DFT results

GFN1-xTB (tight binding) gives monoclinic ordered Sn0.5Si1.5GeC in Pm, No. 6 a density of states within about 0.2 eV of the Fermi energy of 0.260 states/eV per atom.
DFT (LDA) gives orthorhombic Co3Fe in Pmm2, No. 25 a density of states within about 0.2 eV of the Fermi energy of 1.395 states/eV per atom, an average Fermi velocity of 1.893 10⁵ m/s, a spin polarisation near the Fermi level of -23.46 % and a maximum local spin moment of 2.205 μ_B.
DFT (LDA) predicts that alpha-tin in Fd-3m, No. 227 (ε_biax = +1% in the (111) plane) has a density of states within about 0.2 eV of the Fermi energy of 0.073 states/eV per atom, a ΔE vs. the undeformed cell of 1.642 meV per atom and an avg. in-plane stress (+ = tension) of 0.828 GPa.
DFT (PBEsol) gives trigonal Si3CGe2 in P3m1, No. 156 (ε_biax = +2% in the (0001) plane) (remark: doubtful) a density of states within about 0.2 eV of the Fermi energy of 0.118 states/eV per atom.
AM05 gives WTaGeSi3 in Cm a density of states within about 0.2 eV of the Fermi energy of 0.236 states/eV per atom.
DFT (LDA) predicts that rhombohedral InAg in R-3m, No. 166 (ε_biax = +2% in the (0001) plane) has a density of states within about 0.2 eV of the Fermi energy of 0.363 states/eV per atom.
DFT (PBEsol) predicts that rhombohedral FePd (iron palladium) in R-3m, No. 166 (pressurized to 1.5 GPa) has a density of states within about 0.2 eV of the Fermi energy of 0.853 states/eV per atom, an average Fermi velocity of 3.866 10⁵ m/s, a spin polarisation near the Fermi level of -67.23 %, a maximum local spin moment of 2.881 μ_B and a H − H(CsCl-type) of -70.80 meV per atom. Experiment gives FePd (CuAuI type, P4/mmm) at ambient pressure an ordered moment of 2.85 μB (for Fe).
DFT (PBE) predicts that rhombohedral ordered Zr0.5Ti0.5N in R-3m, No. 166 (under biaxial strain of -3.6% in the (0001) plane, other dimensions fixed) has a density of states within about 0.2 eV of the Fermi energy of 0.360 states/eV per atom, a ΔE vs. the undeformed cell of 55.98 meV per atom and an avg. in-plane stress (+ = tension) of -24.51 GPa.
optB88-vdW gives CuS in P42/mmc (+0.8% uniaxial strain along [100]) a density of states within about 0.2 eV of the Fermi energy of 0.407 states/eV per atom, an average Fermi velocity of 5.965 10⁵ m/s, a ΔE vs. the undeformed cell of 0.293 meV per atom and a tension-positive uniaxial stress of 0.661 GPa.
DFT (r2SCAN) predicts that Al in Fm-3m has a density of states within about 0.2 eV of the Fermi energy of 0.349 states/eV per atom, an average Fermi velocity of 15.44 10⁵ m/s, an isotropic shear modulus μ (Hill approximation) of 44.74 GPa, a Hill Young's modulus EH of 115.6 GPa, an elastic modulus C11 of 144.5 GPa and an elastic modulus C12 of 66.98 GPa. As measured, it has a shear modulus of 24.5 GPa (annealed), a Young's modulus of 70 GPa (fcc), a C11 of 108 GPa (fcc, single crystal, 298 K) and a C12 of 60.7 GPa (fcc, single crystal).
DFT (PBEsol) gives rhombohedral Hf4TaC2N3 in R-3m, No. 166 (ε_biax = +0.8% in the (0001) plane) a density of states within about 0.2 eV of the Fermi energy of 0.284 states/eV per atom, a ΔE vs. the undeformed cell of 2.223 meV per atom and an avg. in-plane stress (+ = tension) of 4.052 GPa.
DFT (r2SCAN) predicts that Ni4GeSi3 in R3 (+1% biaxial strain in the (0001) plane, other dimensions held) has a density of states within about 0.2 eV of the Fermi energy of 0.340 states/eV per atom.